First-principles data

formula  system  functional  remark  result
LaF3(0001)  ligand transfer F* + Ga(CH3)3 → CH3* + GaF(CH3)2, which hands CH3 to a top La atom (originally bonded to 9 F), 1.33 nm² cell  RPBE//r²SCAN+rVV10  not checked against measurements; the ligand ends on another atom  ΔE (separated reactants → separated products) 1.73 eV; product desorption energy -0.01 eV
loss of one H from BHOC(CH3)(CHC(CH3)(O))* to form BOC(CH3)(CHC(CH3)(O))* and H* on iridium (100)  -  rev-vdW-DF2  not checked against measurements  reaction energy relative to isolated adsorbed species, without coadsorbate interactions -1.00 eV
reaction SiH3CH3* → CH3* + SiH3* on Co/Si-terminated CoSi(100) precovered with 6.8 CH3 per nm²  periodic surface cell of 1.17 square nanometres  optB88-vdW//rev-vdW-DF2  not checked against measurements; the layer rearranges into a higher form than its reference, and a lower one may exist  reaction energy relative to isolated adsorbed species, without coadsorbate interactions 0.56 eV
the reaction cod* + O* → cyclo[CH2CH2CHCHCH2CHCHCH]* + OH* on Pt(111)  cod: 1,5-cyclooctadiene  rev-vdW-DF2  not checked against measurements  reaction energy relative to isolated adsorbed species, without coadsorbate interactions -0.30 eV
β-Ga2O3(010) (clean surface)  etch step *GaBr2 + HBr(g) → *GaBr2-Br + H (on 1 O) (HBr splitting its H-Br bond; once the site has reacted with 2 HBr), lateral cell size: 1.37 nm²  RPBE//r²SCAN+rVV10  not checked against measurements; other bonds change too; the surface is metastable, as it has a lower form  relative energy of the product (separated reactants = 0) -1.06 eV
RuCl3* → RuCl2* + Cl* on Al/Ru-terminated RuAl(110)  -  optB88-vdW//rev-vdW-DF2  this method puts whole depositions too far uphill  reaction energy relative to isolated adsorbed species, without coadsorbate interactions -0.47 eV
α-cristobalite SiO2(101) surface with a single-silanol density of 4.9 nm⁻²  reaction O-Mn(C5H5)* + H2 → O-MnH* + CpH (co-reactant's ligand exchange; following O-H* + MnCp2 → O-Mn(C5H5)* + CpH; the grafted Mn is bonded to one O and one OH of the surface), 1.63 nm² simulation cell  RPBE//r²SCAN+rVV10  not checked against measurements; a second program differs on some of this step's energies; the reference surface isn't in its lowest form; the reference surface relaxed to a lower form  energy of the separated products relative to the separated reactants 0.79 eV; reaction energy from separated reactants to adsorbed products, before desorption 0.51 eV; desorption energy of the gaseous product 0.28 eV
AlHI2* → AlHI* + I* on η2-CuAl(001) (Al/Cu-terminated, axis convention b < c < a)  -  RPBE//rev-vdW-DF2  this method puts whole depositions too far uphill  reaction energy relative to isolated adsorbed species, without coadsorbate interactions -0.02 eV